With r2SCAN on r2SCAN+rVV10 geometries, we obtain for the adsorbed product of the step Hf-O-H* + Hf(NMe2)4 → Hf-O-Hf(NMe2)3* + HNMe2 (earlier: HfCl4 binds at O-H and loses Cl as HCl, then H2O replaces the grafted group's Cl with OH, releasing HCl (three times)) on α-cristobalite SiO2(101) with 4.9 single silanols per nm² (coverage 0.61 per nm²) (remark: the product may have lower forms) an adsorption-induced vacuum level shift ΔE_vac (relative to the surface without adsorbate) of -0.58 eV.

With transition-state theory on optB88-vdW//r2SCAN+rVV10, we obtain for the reaction MoCl5 → MoCl4* + Cl* at a full inhibitor layer of butanethiol (bound by BuSH + OH* → C4H9S* + H2O; 3.1 per nm²) on amorphous Ta2O5 with 4.7 OH/nm² (in-plane cell area 1.27 nm², pressure of the gas 10 Pa) (remark: not checked against measurements; an unconfirmed saddle; one patch of a glass that a learned potential made; other bonds change too; the product can fall back, so it assumes a further step that takes 1 s; the slab has a lower form; with estimated vibrations) a log10(r_net / s⁻¹) per site at 250 °C, competing reactions neglected of -9.0, a log10(r_net / s⁻¹) per site at 400 °C, competing reactions neglected of -9.6 and a log10(r_net / s⁻¹) per site at 550 °C, competing reactions neglected of -10.2.

With transition-state theory on optB88-vdW//r2SCAN+rVV10, we obtain for the reaction MoOCl4 → MoCl4* + O* at a full inhibitor layer of aniline (bound by aniline → C6H6N* + ½ H2; 2.6 per nm²) on clean Mo(110) surface (in-plane cell area 1.54 nm², pressure of the gas 10 Pa) (remark: not checked against measurements; each molecule is taken to wait as the bound ion; from a constrained structure, not a true saddle; the adsorbed precursor is ionized, so this holds only at about one per cell; the product can fall back, so it assumes a further step that takes 1 s; with estimated vibrations) a log10(r_net / s⁻¹) per site at 250 °C, competing reactions neglected of -4.9, a log10(r_net / s⁻¹) per site at 400 °C, competing reactions neglected of -3.9 and a log10(r_net / s⁻¹) per site at 550 °C, competing reactions neglected of -3.4.

With HSE06 on r2SCAN geometries, we obtain for a Zn atom (bonded to 4 O; 3.15 Å from the defect) at interstitial H (charge -1; as a hydroxyl; nearest metals Ga at 2.4 Å, Zn at 2.5 Å, Zn at 2.6 Å, In at 2.7 Å and In at 2.8 Å) in a-InGaZnO4 model prepared by cooling at 3 K/ps (remark: such values missed their lab check; a learned potential made the glass; metals trap two of the electrons, and in HSE06 such forms are almost never as stable as charge +1; includes a lasting rearrangement of the glass) a ⁶⁷Zn NQCC (C_Q) of -22.2 MHz.

With B2GP-PLYP-D3(BJ)//ωB97X-D3(BJ), we obtain for the loss of NH3 from HfCl3(NH3) to give HfCl3 in the gas phase (remark: not checked against measurements) a bond cleavage energy at 0 K of 1.02 eV.

With rev-vdW-DF2 on r2SCAN+rVV10 geometries, we obtain for the reaction Si-Si + HCl → Si-Cl + H-Si of one molecule with one Si-Si bond in hydrogenated amorphous silicon carbide (SiC:H) with 42% H (modelled as Si40C44H60) (at one 2.4 Å bond picked for a low transition state, with the attacked Si bonded to 3 C and 1 Si, and the leaving Si to 3 C and 1 Si at angles of 96°, 101° and 118° to the bond) (remark: not checked against measurements; the glass is a bond-switching model) an insertion energy of the intact molecule from the gas phase to a site beside the bond in the empty glass of -0.28 eV.

With RPBE, we obtain for a single adatom of Mo on Co(0001) with one quarter of its top-layer sites taken by Ag (remark: functionals disagree on its spin; the added element's arrangement is assumed) a dTS(ad–Co), shortest, lowest-barrier hop of 2.23 Å, a height above the topmost atom of the clean surface at the saddle point of the lowest-barrier hop of 1.26 Å, a Bader charge at the transition state for the most favourable hop of 0.41 e and an absolute value of the Hirshfeld-projected spin moment on the adatom, easiest-hop TS of 3.19 Bohr magnetons.

With r2SCAN on r2SCAN+rVV10 geometries, we obtain for boron substituted on the hafnium site at the 180° domain wall on (010) in ferroelectric Pca2_1 Hf0.5Zr0.5O2 (Pbca-like wall with tetragonal mode reversed and polar layers in registry, layered cation order along c, q = -1, defect at (0, 0, 0) in the nonpolar parent cell, one defect per 53 Å² of wall, wall motion with O passing through the cation plane) (remark: not checked against measurements) an energy barrier for moving the defect-free domain wall over the same wall area of 0.774 eV.

Calculations on a two-atom system of uncharged Zr and Sn in free space (most stable electronic state found within the spin-unrestricted approach) with scalar-relativistic r2SCAN yield a net number of unpaired electrons at 0.8 Å of 2, a net number of unpaired electrons at 0.9 Å of 2, a net number of unpaired electrons at 1 Å of 2, a net number of unpaired electrons at 1.1 Å of 2, a net number of unpaired electrons at 1.2 Å of 2 and a net number of unpaired electrons at 1.3 Å of 2.

With r2SCAN-D4//ωB97X-D3(BJ), we obtain for dissociative electron attachment to gas-phase SiFCl2 yielding SiCl2⁻ + F (remark: not checked against measurements) a thermochemical threshold at 0 K of 3.55 eV.

Calculations on the reaction Si-N + HF → Si-F + H-N of one molecule with one Si-N bond in amorphous Si44N62H26 (a model of SiN:H at 20 at.% H concentration) (for one representative 1.8 Å Si–N bond, attacked Si coordinated by 4 N, leaving N by 3 Si, at 113° and 140° to the breaking bond) with r2SCAN+rVV10 (remark: the glass is a bond-switching model) yield a ΔZPE of the pre-reaction complex (vs. free molecule + bare glass) of 0.07 eV.

Calculations on the gas-phase reaction AlH(CH3)F → Al(CH3)F + H with CCSD(T)//PBE0-D3(BJ) (remark: not checked against measurements) yield a ΔHr(T = 298 K) of 356.6 kJ/mol.